DFT results

| Formula | Space group | Theory | Volume [Å³ per atom] |
|---|---|---|---|
| Ni11Ir | P-3m1 | r²SCAN | 10.9 |
| ordered Ga0.25Al0.75N | Pm | HSE06 | 10.6 |
| Mg2CrAu | P4/mmm | r²SCAN | 17.8 |
| MgBeSiO4 | Pc | r²SCAN | 10.4 |
| CuFeGa4O8 | P-1 | r²SCAN+U | 10.5 |
| Au2GeMoO6 | P3 | r²SCAN | 12.6 |
| Mg4SnB2 | C2/m | r²SCAN | 16.7 |
| CuAgC | P3 | r²SCAN | 12.9 |
| SrLa3SbSe4 | Pnma | r²SCAN | 30.8 |
| CrRuTe3 | C2/m | r²SCAN+rVV10 | 23.0 |
| Zn2Au2O3 | I4_1/amd | r²SCAN | 14.0 |
| Cs4TiF10 | C2 | r²SCAN | 21.5 |